Simulation summary

Ba2ScSe4 [I4/mmm] by r2SCAN meta-GGA → crystal density 4.818 g/cm3, mean nearest-neighbour distance 2.799 angstrom, cell length a 5.166 angstrom, c 16.41 angstrom, mean first-shell distance at the Se site 2.630 angstrom